Crystal & Symmetry & Functional & Remark & m$_{h}$* (harmonic average over directions) [m0] \\
\hline
KCuS & Pnma, orthorhombic & DFT-r2SCAN & doubtful & 0.979 \\